DFT results

Mn3RhB [Pm-3m] / r²SCAN / ρ_calc 7.26 g cm⁻³ / E_compound − E_competing phases 407 meV/atom / E_coh 4.28 eV/atom / total density of states (TDOS) at EF 0.68 per eV per atom